formula & symmetry & case & functional & result \\
\hline
Mg$_2$Cd$_2$ZnHgTe$_6$ & C2 & (100) biaxial strain, ε = +0.5% & DFT-r2SCAN & hole conductivity effective mass (directional harmonic mean) 0.260 mₑ; E$_{strain}$ 0.218 meV atom⁻¹; mean biaxial stress (tension positive) 0.208 GPa \\
Zr$_6$NiTe$_2$ & P$\bar{6}$2m & - & DFT-PBEsol & mean density of states in a window of roughly ±0.2 eV centred on E$_F$ 0.595 states/eV per atom \\
W2SSe3 & P-3m1 & P-3m1 order with 20% unlike pairs & GFN1-xTB (tight binding) & volume per atom 18.3 Å³/atom \\
MgFeGaO$_4$ & Ccc2 & - & DFT-r2SCAN & largest single-site spin moment (m$_{max}$) 4.080 Bohr magnetons \\